First-principles data

PBE0-D3(BJ)/SMD//B3LYP-D4 with no outer waters predicts that [Ce(H2O)8]³⁺(aq) + C3H6NO3⁻(aq) ⇌ [Ce(C3H6NO3)(H2O)6]²⁺(aq) + 2 H2O (ligand, in any protonation state: L-serinate) (remark: the same calculation in ωB97M-V/SMD missed its lab check; the method's mean absolute error on like measurements is 10.0 log units) has a log₁₀ K_bind (25 °C) of 10.8.
ωB97M-V/C-PCM//B3LYP-D4 with no outer waters gives the reaction [Sn(NH3)(H2O)4]²⁺ + NH3 ⇌ [Sn(NH3)2(H2O)2]²⁺ + 2 H2O in aqueous solution (remark: the same calculation in ωB97M-V/SMD missed its lab check) a log₁₀ K_bind (25 °C) of 5.4.